Calculated properties

Calculations on a neutral Co-on-Si antisite in CoNiSi4 in P4/mmm (24-atom cell) with DFT (PBEsol) yield a DOS within ~0.4 eV of EF of 0.371 states/eV per atom, a spin polarization near EF of -8.29 % and a largest local magnetic moment (spin contribution) of 1.214 μ_B.
Calculations on Au substituting for Pd (site 1 of 4) in BaPd2SbBi in Pmm2 (12.5% Au) with DFT (PBE) yield a DOS within ~0.4 eV of EF of 0.503 states/eV per atom.